Calculated properties

DFT (LDA) predicts that SnRb2Br2Cl4 (I4/mmm) (remark: doubtful: it includes the strain energy of another functional's geometry) has an energy of mixing from Rb2SnBr6 and Rb2SnCl6 in the Fm-3m structure of 4.750 meV/atom.